DFT results

At the PBEsol level, an interstitial C atom in face-centered cubic Rh (in the lowest form on its migration path) (remark: this method missed its lab check) shows a relaxation volume of 7.9 Å3. According to r2SCAN, Co substituting for Ni in MnP-type NiSi (space group Pnma, no. 62) (remark: not checked against measurements) has a relaxation volume of -0.9 Å3, a slope of the defect formation energy versus biaxial strain in the (001) plane (tensile positive) of 36 meV/% and a formation energy change per unit tensile strain under [100] uniaxial stress of 4 meV/%. At the HSE06 level, an interstitial Fe atom in quartz (SiO₂) (space group P3₂21, no. 154) (in the lowest form on its migration path) (remark: not checked against measurements) shows a V_rel (q = +2, E_F = VBM) of 2.6 Å3 and a relaxation volume in charge state +2 with the Fermi level at the conduction band minimum of 36.2 Å3. According to DD-r²SCAN, a pair made of P substituting for N and a N vacancy in w-AlN (in the lowest form on its migration path) (remark: a rival form or path lies close; not checked against measurements) has a V_rel (q = +1, E_F = VBM) of 13.7 Å3 and a relaxation volume in charge state +1 with the Fermi level at the conduction band minimum of 20.7 Å3. At the r2SCAN level, a substitutional Cr dopant in body-centered cubic Ta (remark: the same calculation in PBEsol missed its lab check) shows a relaxation volume of -4.2 Å3, a slope of the defect formation energy versus biaxial strain in the (110) plane (tensile positive) of 50 meV/% and a formation energy change per unit tensile strain under [100] uniaxial stress of 13 meV/%. At the r2SCAN level, off-center F on Ni's site in Ni₂Si (space group Pnma, no. 62) (the 4c Ni site whose nearest neighbor is Si at 2.32 Å) shows an Ω_rel (supercell size: 192 sites) of 4.6 Å3, a minimum interatomic distance between the defect atom and Si of 1.71 angstrom, a Δr(F), displacement of the defect atom from the site centre of 0.70 angstrom and a net atomic charge of the F defect atom from Bader analysis of -0.92 e. At the HSE06 level, C substituting for Al in corundum (Al₂O₃) (in its lowest form at each charge) (remark: not checked against measurements) shows a V_rel (q = +1, E_F = VBM) of 2.3 Å3, a relaxation volume in charge state +1 with the Fermi level at the conduction band minimum of 10.5 Å3, a linear strain dependence of the formation energy under in-plane biaxial tension on (001), defect charge +1, Fermi level pinned at the valence band edge of 133 meV/% and a linear coefficient of E_f(ε) for uniaxial stress in the [100] direction, ε > 0 in tension, charge state +1, ε_F at the VBM of 47 meV/%. According to DD-r²SCAN, interstitial P in zinc-blende GaP (space group F-43m) (in its lowest form at each charge) (remark: not checked against measurements) has a V_rel (q = -1, E_F = VBM) of 22.7 Å3, a relaxation volume in charge state -1 with the Fermi level at the conduction band minimum of 25.5 Å3, a biaxial strain coefficient of the defect formation energy ((001) plane, tensile positive), lowest value over all orientations, charge state -1, Fermi energy at the valence-band edge of -231 meV/%, a maximum dE_f/dε over defect orientations for biaxial tensile strain in the (001) plane, q = -1, E_F at the VBM of -38 meV/%, a strain derivative of the defect formation energy for uniaxial stress along [110] (tensile strain positive), charge state -1, E_F at the VBM, minimum over defect orientations of -113 meV/% and a maximum strain derivative of the defect formation energy over orientations, uniaxial tension along [110], charge state -1, Fermi level at the VBM of -19 meV/%. At the HSE06 level, Al on Zr's site next to F on O's site in monoclinic ZrO2 (space group P21/c) (in its lowest form at each charge) (remark: not checked against measurements) shows a relaxation volume in charge state 0 of -3.1 Å3, a dE_f/dε for biaxial strain in the (001) plane, tension positive, q = 0 of 135 meV/% and a strain derivative of the defect formation energy under uniaxial tension along [100], charge state 0 of 20 meV/%. At the PBEsol level, an interstitial C atom in HfSiO₄ (space group I4₁/amd, no. 141) (in the lowest form on its migration path) (remark: a rival form or path lies close; not checked against measurements) shows a V_rel (q = -2, E_F = VBM) of 9.9 Å3 and a relaxation volume in charge state -2 with the Fermi level at the conduction band minimum of 2.6 Å3. According to r2SCAN, off-center Cl on Ca's site in CaSi (space group Cmcm, no. 63) has an Ω_rel (supercell size: 192 sites) of 10.4 Å3, a minimum interatomic distance between the defect atom and Ca of 2.74 angstrom, a Δr(Cl), displacement of the defect atom from the site centre of 1.36 angstrom and a net atomic charge of the Cl defect atom from Bader analysis of -0.84 e. According to r2SCAN, a pair made of B substituting for Mg and N substituting for O in periclase (MgO) (in its lowest form at each charge) (remark: not checked against measurements) has a relaxation volume in charge state 0 of 2.9 Å3, a biaxial strain coefficient of the defect formation energy ((001) plane, tensile positive), lowest value over all orientations, charge state 0 of -59 meV/%, a largest (most positive or least negative) strain derivative of the formation energy among defect orientations, (001) biaxial tension, q = 0 of -34 meV/%, a lowest slope of formation energy vs. tensile strain among defect orientations, uniaxial stress along [110], charge 0 of -51 meV/% and a rate of change of the formation energy with uniaxial-stress tensile strain along [110], q = 0, highest value over orientations of 15 meV/%. According to DD-r²SCAN, a pair made of Al substituting for Ti and F substituting for O in anatase TiO₂ (space group I4₁/amd, no. 141) (in its lowest form at each charge) (remark: not checked against measurements) has a relaxation volume in charge state 0 of -2.7 Å3, a dE_f/dε for biaxial strain in the (001) plane, tension positive, q = 0 of 24 meV/%, a lowest slope of formation energy vs. tensile strain among defect orientations, uniaxial stress along [100], charge 0 of 5 meV/% and a rate of change of the formation energy with uniaxial-stress tensile strain along [100], q = 0, highest value over orientations of 14 meV/%. At the r2SCAN level, an interstitial O atom in fcc Au (in the lowest form on its migration path) (remark: the same calculation in PBEsol missed its lab check) shows a relaxation volume of 14.2 Å3. According to r2SCAN, an interstitial B atom in Ni₃Al (space group Pm3̄m, no. 221) (most stable site, B next to 6 Ni) (remark: run without spin, though r2SCAN would give the crystal moments; rough, from a coarse k-mesh) has a relaxation volume of 8.5 Å3. According to r2SCAN, a pair made of C substituting for B and an interstitial H atom in BN (space group F4̄3m, no. 216) (in its lowest form at each charge) (remark: not checked against measurements) has a V_rel (q = -2, E_F = VBM) of 10.9 Å3, a relaxation volume in charge state -2 with the Fermi level at the conduction band minimum of 9.9 Å3, a biaxial strain coefficient of the defect formation energy ((001) plane, tensile positive), lowest value over all orientations, charge state -2, Fermi energy at the valence-band edge of -534 meV/%, a maximum dE_f/dε over defect orientations for biaxial tensile strain in the (001) plane, q = -2, E_F at the VBM of -193 meV/%, a strain derivative of the defect formation energy for uniaxial stress along [110] (tensile strain positive), charge state -2, E_F at the VBM, minimum over defect orientations of -330 meV/% and a maximum strain derivative of the defect formation energy over orientations, uniaxial tension along [110], charge state -2, Fermi level at the VBM of 21 meV/%.